{"formula": "orthorhombic Ca2Pd2Cu", "sg": "Immm", "xc": "r2SCAN meta-GGA", "electronic density of states near the Fermi level (within about 0.2 eV) [states/eV per atom]": 0.313}
{"formula": "Ba3CuIn", "sg": "C2/m", "case": "(110) surface, 8.4 Å film", "xc": "r2SCAN+SOC", "electronic density of states near the Fermi level (within about 0.2 eV) [states/eV per atom]": 0.993}
{"formula": "orthorhombic TaWSe4", "sg": "Pmma", "case": "nanosheet, 2 layers", "xc": "r2SCAN meta-GGA", "electronic density of states near the Fermi level (within about 0.2 eV) [states/eV per atom]": 0.467}
{"formula": "NiCu4", "case": "(110)-oriented film, about 8 Å thick ({210} on the underlying cubic axes), with Ru for the outermost Cu", "xc": "r2SCAN meta-GGA", "electronic density of states near the Fermi level (within about 0.2 eV) [states/eV per atom]": 0.614, "electron spin polarization in an energy window around E_F [%]": -47.03, "largest single-site spin moment (m_max) [μ_B]": 2.045}
{"formula": "cubic MnAl (110)", "sg": "Pm-3m", "case": "10.3 Å film", "xc": "optB86b-vdW", "electronic density of states near the Fermi level (within about 0.2 eV) [states/eV per atom]": 0.931, "electron spin polarization in an energy window around E_F [%]": -39.08, "largest single-site spin moment (m_max) [μ_B]": 3.313}
{"formula": "monoclinic Ti2V3Si4 (100)", "sg": "P2_1/c", "case": "12.1 Å film", "xc": "HSE06 hybrid DFT", "electronic density of states near the Fermi level (within about 0.2 eV) [states/eV per atom]": 0.302}
{"formula": "tetragonal HfIn2 (001)", "sg": "I4_1/amd", "case": "13.4 Å film", "xc": "r2SCAN+SOC", "electronic density of states near the Fermi level (within about 0.2 eV) [states/eV per atom]": 0.385}
{"formula": "orthorhombic TaRu (100)", "sg": "Cmmm", "case": "12.2 Å film", "xc": "r2SCAN meta-GGA", "electronic density of states near the Fermi level (within about 0.2 eV) [states/eV per atom]": 0.889}
{"formula": "tetragonal NiCu2Zn3 (110)", "sg": "P4/mmm", "case": "7.5 Å film", "xc": "r2SCAN meta-GGA", "remark": "doubtful", "electronic density of states near the Fermi level (within about 0.2 eV) [states/eV per atom]": 0.470}
{"formula": "MgLa3Al", "sg": "Cmcm", "case": "(001) surface, 10.9 Å film", "xc": "r2SCAN meta-GGA", "electronic density of states near the Fermi level (within about 0.2 eV) [states/eV per atom]": 0.962}
{"formula": "tetragonal Rh5Cu (101)", "sg": "P4/mmm", "case": "7.8 Å film", "xc": "r2SCAN+SOC", "electronic density of states near the Fermi level (within about 0.2 eV) [states/eV per atom]": 1.496}
{"formula": "orthorhombic MgRhIn2 (001)", "sg": "Cmcm", "case": "12.6 Å film", "xc": "HSEsol", "electronic density of states near the Fermi level (within about 0.2 eV) [states/eV per atom]": 0.425}
{"formula": "tetragonal LaAgCuGe2 (100)", "sg": "I-4m2", "case": "8.5 Å film", "xc": "r2SCAN+D3(BJ)-ATM+SOC", "electronic density of states near the Fermi level (within about 0.2 eV) [states/eV per atom]": 0.474}
{"formula": "Fe4CoAl", "case": "(110)-oriented film, about 8 Å thick", "xc": "r2SCAN meta-GGA", "electronic density of states near the Fermi level (within about 0.2 eV) [states/eV per atom]": 0.519, "electron spin polarization in an energy window around E_F [%]": -40.38, "largest single-site spin moment (m_max) [μ_B]": 2.978}
{"formula": "rhombohedral Sc2ZrN2 (11-20)", "sg": "R-3m", "case": "8.0 Å film", "xc": "DFT (PBEsol)", "electronic density of states near the Fermi level (within about 0.2 eV) [states/eV per atom]": 0.731}
{"formula": "tetragonal HfTiCu3 (100)", "sg": "P4/nmm", "case": "6.3 Å film", "xc": "r2SCAN meta-GGA", "electronic density of states near the Fermi level (within about 0.2 eV) [states/eV per atom]": 0.737}
{"formula": "tetragonal ScZr2Zn5", "sg": "I4/mmm", "xc": "r2SCAN meta-GGA", "electronic density of states near the Fermi level (within about 0.2 eV) [states/eV per atom]": 0.459}
{"formula": "Ca2PdCuAl4", "sg": "Amm2", "case": "(010) surface, 8.3 Å film", "xc": "HISS", "electronic density of states near the Fermi level (within about 0.2 eV) [states/eV per atom]": 0.447}
{"formula": "MoPtNi2", "sg": "I-4m2", "case": "(100) surface, 7.3 Å film", "xc": "r2SCAN+rVV10", "remark": "doubtful: the average over energy may be far from the value at the Fermi level itself, and can even change the other way", "electronic density of states near the Fermi level (within about 0.2 eV) [states/eV per atom]": 0.921}
{"formula": "SrMgZn", "case": "(001)-oriented film, about 8 Å thick (on the ordered crystal's own axes), with Ba for the outermost Sr", "xc": "vdW-DF-cx", "electronic density of states near the Fermi level (within about 0.2 eV) [states/eV per atom]": 0.654}
{"formula": "hexagonal NpIrSn (10-10)", "sg": "P-62m", "case": "19.0 Å film", "xc": "optPBE-vdW", "electronic density of states near the Fermi level (within about 0.2 eV) [states/eV per atom]": 1.840, "electron spin polarization in an energy window around E_F [%]": 76.74, "largest single-site spin moment (m_max) [μ_B]": 3.714}
{"formula": "hexagonal Mo4InGeC2", "sg": "P-6m2", "xc": "DFT (PBEsol)", "electronic density of states near the Fermi level (within about 0.2 eV) [states/eV per atom]": 0.518, "isotropic shear modulus μ (Hill approximation) [GPa]": 95.55, "modulus of elasticity (Hill average) [GPa]": 248.7, "elastic stiffness constant C11 [GPa]": 318.0, "elastic stiffness constant C12 [GPa]": 126.2, "elastic stiffness constant C13 [GPa]": 165.4}
{"formula": "PtPd2Cu", "sg": "Cmcm", "case": "(001) surface, 9.6 Å film", "xc": "HSE06 hybrid DFT", "remark": "doubtful", "electronic density of states near the Fermi level (within about 0.2 eV) [states/eV per atom]": 0.788}
{"formula": "CoNi", "case": "(001)-oriented film, about 8 Å thick ({10-11} on the underlying hexagonal axes)", "xc": "OFR2", "electronic density of states near the Fermi level (within about 0.2 eV) [states/eV per atom]": 1.095, "electron spin polarization in an energy window around E_F [%]": -72.96, "largest single-site spin moment (m_max) [μ_B]": 1.805}